| compound | case | functional | remark | result |
|---|---|---|---|---|
| gaseous SeMe(SMe) | name: (methanethiolato)(methyl)selenium | binary-encounter-Bethe (BEB) theory on Hartree-Fock orbitals with an ωB97M-V threshold | not checked against measurements | Maxwellian EII rate coefficient at kT_e = 2 eV 6.8e-16 m³/s; Maxwellian EII rate coefficient at kT_e = 3 eV 4.5e-15 m³/s; Maxwellian EII rate coefficient at kT_e = 5 eV 2.4e-14 m³/s; Maxwellian EII rate coefficient at kT_e = 10 eV 1.1e-13 m³/s |
| Ta(NMe2)5 adsorbed on amorphous Al2O3 with 7.2 OH per nm² | adsorbed as the whole molecule, 0.45 per square nanometre | RPBE-D3//r2SCAN+rVV10 | not checked against measurements; partly dissociated, with a bond stretched by over 18%; one small patch, and a learned potential made the glass; the surface is metastable, as it has a lower form; at best metastable, as a reacted form is lower in r2SCAN+rVV10; a bond of the surface opens | adsorption energy, defined as E(adsorbate/surface) − E(surface) − E(free adsorbate) -1.40 eV |